First-principles data

gas-phase reaction Ni(mmp)2 → Ni(mmp) + mmp, mmp: 1-methoxy-2-methyl-2-propoxo by a collision-limit estimate on ωB97M(2)//PBE0-D3(BJ) (remark: not checked against measurements) -> log10 of an upper bound on the high-pressure rate constant in s⁻¹ (200 °C) -23.3, log10 of an upper bound on the high-pressure rate constant in s⁻¹ (300 °C) -15.5, log10 of an upper bound on the high-pressure rate constant in s⁻¹ (400 °C) -10.1
the gas-phase reaction SbMe2(NEtMe) → SbMe2 + NEtMe by a collision-limit estimate on r2SCAN-D4//PBE0-D3(BJ) (remark: not checked against measurements) -> log10 of an upper bound on the high-pressure rate constant in s⁻¹ (200 °C) -1.7, log10 of an upper bound on the high-pressure rate constant in s⁻¹ (300 °C) 2.0, log10 of an upper bound on the high-pressure rate constant in s⁻¹ (400 °C) 4.6